InBaNaP2 (Cmc21)
functional: PBE
formation energy: -0.68 eV/atom

SbOCl5 (P-1)
functional: r²SCAN+D4
formation energy: -0.73 eV/atom

CsXeF6B (P3m1)
functional: r²SCANh
formation energy: -2.32 eV/atom

Zr2N2Te (I4/mmm)
functional: r²SCAN+rVV10
formation energy: -1.63 eV/atom

K4P2O7 (Cm)
functional: r2SCAN
formation energy: -2.40 eV/atom
experiment: K4P2O7 (phase not stated): formation enthalpy = -3202 kJ/mol, or -2.553 eV/atom

CsGdZnTe3 (Cmcm)
functional: r²SCAN+rVV10
formation energy: -1.30 eV/atom

BiSr4NTe (I4mm)
functional: r²SCAN+rVV10
formation energy: -1.34 eV/atom

CoMn2FeO6(OH)2 (Pm)
functional: r2SCAN
formation energy: -1.59 eV/atom

BaGe2 (Imma)
functional: r2SCAN
formation energy: -0.55 eV/atom

TiLiN2 (I-42d)
functional: r2SCAN
formation energy: -0.76 eV/atom

Zr3Ge2 (P4/mbm)
functional: PBE
formation energy: -0.83 eV/atom

Sn4Cu4La3 (Immm)
functional: r2SCAN
formation energy: -0.59 eV/atom